## Ag12 Al5 Sr2 (R-3m)
DFT (r2SCAN) results
mean Bader charge (Sr): 1.42 e
mean Bader charge (Ag): -0.57 e
mean Bader charge (Al): 0.79 e